r2SCAN+rVV10, against HSE06's band edges gives As<sub>S</sub> in alacranite (As<sub>8</sub>S<sub>9</sub>) [P2/c, No. 13] a donor level below the CBM of 1.68 eV, an acceptor transition level relative to the valence band maximum of 1.51 eV and a min(E<sub>T</sub> − E<sub>V</sub>, E<sub>C</sub> − E<sub>T</sub>) for the deepest defect level of 0.89 eV. r2SCAN+rVV10, against HSE06's band edges gives Mn on Ge's site in GeSe2 [Fdd2] a donor level below the CBM of 2.34 eV, an acceptor transition level relative to the valence band maximum of 1.09 eV, a min(E<sub>T</sub> − E<sub>V</sub>, E<sub>C</sub> − E<sub>T</sub>) for the deepest defect level of 1.09 eV, a photon energy ħω_max at the maximum of the defect emission band of 1.14 eV and a classical carrier capture barrier ΔE<sub>b</sub> of 1.26 eV. r2SCAN, against HSE06's band edges predicts that Bi on Ti's site in Hf3TiO8 [I-42m] has a donor level below the CBM of 2.80 eV, an acceptor transition level relative to the valence band maximum of 2.35 eV, a min(E<sub>T</sub> − E<sub>V</sub>, E<sub>C</sub> − E<sub>T</sub>) for the deepest defect level of 2.35 eV, a photon energy ħω_max at the maximum of the defect emission band of 1.70 eV and a classical carrier capture barrier ΔE<sub>b</sub> of 0.68 eV. r2SCAN+rVV10, against HSE06's band edges gives Mn<sub>i</sub> in aluminium monosulfide [R3m, No. 160] a donor level below the CBM of 0.76 eV, an acceptor transition level relative to the valence band maximum of 1.80 eV and a min(E<sub>T</sub> − E<sub>V</sub>, E<sub>C</sub> − E<sub>T</sub>) for the deepest defect level of 0.76 eV. r2SCAN, against HSE06's band edges gives Br<sub>i</sub> in Al<sub>5</sub>C<sub>3</sub>N [P6<sub>3</sub>/mmc, No. 194] a donor level below the CBM of 0.74 eV and a min(E<sub>T</sub> − E<sub>V</sub>, E<sub>C</sub> − E<sub>T</sub>) for the deepest defect level of 0.74 eV. r2SCAN, against HSE06's band edges gives Na<sub>i</sub> in La<sub>6</sub>WO<sub>12</sub> [R-3, No. 148] a donor level below the CBM of 0.97 eV and a min(E<sub>T</sub> − E<sub>V</sub>, E<sub>C</sub> − E<sub>T</sub>) for the deepest defect level of 0.97 eV. r2SCAN+rVV10, against HSE06's band edges predicts that Ni<sub>i</sub> in Cu<sub>2</sub>HgSiTe<sub>3</sub>S [Cm, No. 8] has a donor level below the CBM of 0.73 eV and a min(E<sub>T</sub> − E<sub>V</sub>, E<sub>C</sub> − E<sub>T</sub>) for the deepest defect level of 0.06 eV. r2SCAN, against HSE06's band edges gives Zn<sub>i</sub> in zirconium(IV) oxide [Pca2<sub>1</sub>, No. 29] a donor level below the CBM of 1.38 eV, an acceptor transition level relative to the valence band maximum of 4.76 eV and a min(E<sub>T</sub> − E<sub>V</sub>, E<sub>C</sub> − E<sub>T</sub>) for the deepest defect level of 1.38 eV. r2SCAN+rVV10, against HSE06's band edges predicts that Ag<sub>i</sub> in PdP<sub>4</sub>F<sub>12</sub> [I-43m, No. 217] has a donor level below the CBM of 2.88 eV, an acceptor transition level relative to the valence band maximum of 3.11 eV and a min(E<sub>T</sub> − E<sub>V</sub>, E<sub>C</sub> − E<sub>T</sub>) for the deepest defect level of 2.88 eV. r2SCAN+rVV10, against HSE06's band edges predicts that Cd<sub>As</sub> in anorpiment (arsenious sulfide) [P-1, No. 2] has a donor level below the CBM of 1.66 eV, an acceptor transition level relative to the valence band maximum of 0.98 eV, a min(E<sub>T</sub> − E<sub>V</sub>, E<sub>C</sub> − E<sub>T</sub>) for the deepest defect level of 0.98 eV, a photon energy ħω_max at the maximum of the defect emission band of 1.38 eV and a classical carrier capture barrier ΔE<sub>b</sub> of 0.64 eV. r2SCAN, against HSE06's band edges predicts that interstitial N in BeZnSi2P4 [I-4] has a donor level below the CBM of 1.06 eV, an acceptor transition level relative to the valence band maximum of 1.17 eV and a min(E<sub>T</sub> − E<sub>V</sub>, E<sub>C</sub> − E<sub>T</sub>) for the deepest defect level of 0.91 eV. r2SCAN, against HSE06's band edges gives Ti<sub>B</sub> in tetraboron carbide [Cm, No. 8] a donor level below the CBM of 1.29 eV, an acceptor transition level relative to the valence band maximum of 2.73 eV and a min(E<sub>T</sub> − E<sub>V</sub>, E<sub>C</sub> − E<sub>T</sub>) for the deepest defect level of 1.29 eV. a hydrogen-like model (on r2SCAN's band mass) gives H<sub>i</sub> in YSc<sub>2</sub>N<sub>3</sub> [P-3m1, No. 164] (remark: a hydrogen-like estimate) a donor level below the CBM of 0.00 eV and a min(E<sub>T</sub> − E<sub>V</sub>, E<sub>C</sub> − E<sub>T</sub>) for the deepest defect level of 0.00 eV. r2SCAN+rVV10, against HSE06's band edges gives P<sub>S</sub> in KNaS<sub>2</sub> [P6<sub>3</sub>/mmc, No. 194] a donor level below the CBM of 2.06 eV, a dopant acceptor ionisation energy from the valence-band edge of 1.73 eV and a min(E<sub>T</sub> − E<sub>V</sub>, E<sub>C</sub> − E<sub>T</sub>) for the deepest defect level of 0.57 eV. a hydrogen-like model (on r2SCAN's band mass) gives interstitial Cu in wurtzite CdSe [P63mc] (remark: a hydrogen-like estimate) a donor level below the CBM of 0.02 eV and a min(E<sub>T</sub> − E<sub>V</sub>, E<sub>C</sub> − E<sub>T</sub>) for the deepest defect level of 0.02 eV. r2SCAN, against HSE06's band edges predicts that K vacancy in rhombohedral KNbO3 [R3m] has a donor level below the CBM of 2.95 eV, an acceptor transition level relative to the valence band maximum of 0.73 eV and a min(E<sub>T</sub> − E<sub>V</sub>, E<sub>C</sub> − E<sub>T</sub>) for the deepest defect level of 0.73 eV. a hydrogen-like model (on r2SCAN+rVV10's band mass) gives Li<sub>i</sub> in As<sub>2</sub>Te<sub>2</sub>S [R-3m, No. 166] (remark: a hydrogen-like estimate) a donor level below the CBM of 0.00 eV and a min(E<sub>T</sub> − E<sub>V</sub>, E<sub>C</sub> − E<sub>T</sub>) for the deepest defect level of 0.00 eV. r2SCAN, against HSE06's band edges gives N<sub>S</sub> in discandium trisulfide [Fddd, No. 70] a donor level below the CBM of 1.66 eV, an acceptor transition level relative to the valence band maximum of 0.33 eV, a min(E<sub>T</sub> − E<sub>V</sub>, E<sub>C</sub> − E<sub>T</sub>) for the deepest defect level of 0.33 eV, a photon energy ħω_max at the maximum of the defect emission band of 1.15 eV and a classical carrier capture barrier ΔE<sub>b</sub> of 0.59 eV. r2SCAN, against HSE06's band edges gives Mg<sub>i</sub> in Cu<sub>2</sub>CdGeTe<sub>2</sub>S<sub>2</sub> [C2, No. 5] a donor level below the CBM of 0.38 eV and a min(E<sub>T</sub> − E<sub>V</sub>, E<sub>C</sub> − E<sub>T</sub>) for the deepest defect level of 0.38 eV. r2SCAN, against HSE06's band edges gives H<sub>i</sub> in NiSi<sub>64</sub> [R-3m, No. 166] a donor level below the CBM of 0.47 eV, a min(E<sub>T</sub> − E<sub>V</sub>, E<sub>C</sub> − E<sub>T</sub>) for the deepest defect level of 0.43 eV, an acceptor transition level relative to the valence band maximum of 0.66 eV and a formation energy of H_i⁺ at the VBM of 1.28 eV. r2SCAN+rVV10, against HSE06's band edges predicts that N<sub>i</sub> in Sr<sub>2</sub>Bi<sub>2</sub>Se<sub>5</sub> [P-3m1, No. 164] has a donor level below the CBM of 1.11 eV, an acceptor transition level relative to the valence band maximum of 0.43 eV and a min(E<sub>T</sub> − E<sub>V</sub>, E<sub>C</sub> − E<sub>T</sub>) for the deepest defect level of 0.43 eV. r2SCAN, against HSE06's band edges gives Cd<sub>i</sub> in Al<sub>2</sub>SiTe [I-42d, No. 122] a donor level below the CBM of 0.57 eV and a min(E<sub>T</sub> − E<sub>V</sub>, E<sub>C</sub> − E<sub>T</sub>) for the deepest defect level of 0.67 eV. r2SCAN+rVV10, against HSE06's band edges gives Co<sub>i</sub> in stannite Cu<sub>2</sub>ZnSiTe<sub>4</sub> a donor level below the CBM of 0.42 eV and a min(E<sub>T</sub> − E<sub>V</sub>, E<sub>C</sub> − E<sub>T</sub>) for the deepest defect level of 0.42 eV. r2SCAN, against HSE06's band edges gives Mg<sub>i</sub> in Ga<sub>3</sub>AlO<sub>6</sub> [P-1, No. 2] a donor level below the CBM of 0.62 eV and a min(E<sub>T</sub> − E<sub>V</sub>, E<sub>C</sub> − E<sub>T</sub>) for the deepest defect level of 0.62 eV. a hydrogen-like model (on r2SCAN+rVV10's band mass) predicts that Na<sub>i</sub> in AgGaTeSe [I2<sub>1</sub>2<sub>1</sub>2<sub>1</sub>, No. 24] (remark: a hydrogen-like estimate) has a donor level below the CBM of 0.01 eV and a min(E<sub>T</sub> − E<sub>V</sub>, E<sub>C</sub> − E<sub>T</sub>) for the deepest defect level of 0.01 eV. r2SCAN, against HSE06's band edges predicts that Zn<sub>i</sub> in Sr<sub>2</sub>Al<sub>6</sub>O<sub>11</sub> [Pnnm, No. 58] has a donor level below the CBM of 2.22 eV, an acceptor transition level relative to the valence band maximum of 5.59 eV and a min(E<sub>T</sub> − E<sub>V</sub>, E<sub>C</sub> − E<sub>T</sub>) for the deepest defect level of 2.22 eV. r2SCAN+rVV10, against HSE06's band edges gives Ru on Se's site in Au2(SeO3)2(SeO4) [Cmc21] a donor level below the CBM of 0.89 eV, a min(E<sub>T</sub> − E<sub>V</sub>, E<sub>C</sub> − E<sub>T</sub>) for the deepest defect level of 0.89 eV, a photon energy ħω_max at the maximum of the defect emission band of 1.43 eV and a classical carrier capture barrier ΔE<sub>b</sub> of 1.51 eV. r2SCAN, against HSE06's band edges gives H<sub>i</sub> in copper(I) tetracyanoborate [P-43m, No. 215] a donor level below the CBM of 3.96 eV, a min(E<sub>T</sub> − E<sub>V</sub>, E<sub>C</sub> − E<sub>T</sub>) for the deepest defect level of 1.53 eV, an acceptor transition level relative to the valence band maximum of 3.30 eV and a formation energy of H_i⁺ at the VBM of 0.74 eV. a hydrogen-like model (on r2SCAN+rVV10's band mass) gives Mg<sub>i</sub> in Hg<sub>3</sub>SeS<sub>2</sub> [Cc, No. 9] (remark: a hydrogen-like estimate) a donor level below the CBM of 0.00 eV and a min(E<sub>T</sub> − E<sub>V</sub>, E<sub>C</sub> − E<sub>T</sub>) for the deepest defect level of 0.01 eV. r2SCAN, against HSE06's band edges predicts that Cu<sub>Al</sub> in Na<sub>3</sub>Ca<sub>3</sub>AlP<sub>4</sub> [P6<sub>3</sub>mc, No. 186] has a donor level below the CBM of 1.64 eV and a min(E<sub>T</sub> − E<sub>V</sub>, E<sub>C</sub> − E<sub>T</sub>) for the deepest defect level of 0.90 eV. r2SCAN, against HSE06's band edges predicts that Co on Cu's site in Cu6Zn3Sn3Se4S8 [Cm] has a donor level below the CBM of 0.08 eV and a min(E<sub>T</sub> − E<sub>V</sub>, E<sub>C</sub> − E<sub>T</sub>) for the deepest defect level of 0.08 eV. r2SCAN, against HSE06's band edges gives O<sub>i</sub> in protoenstatite (magnesium metasilicate) a donor level below the CBM of 5.76 eV, an acceptor transition level relative to the valence band maximum of 2.03 eV and a min(E<sub>T</sub> − E<sub>V</sub>, E<sub>C</sub> − E<sub>T</sub>) for the deepest defect level of 3.01 eV.